Simulation summary

Compound; Symmetry; Case; Theory; Remark; Surface energy [J/m²]
Ca13Pb2Ti15Tc2O48; P1; (001) surface plane; r2SCAN meta-GGA; may be polar; 1.08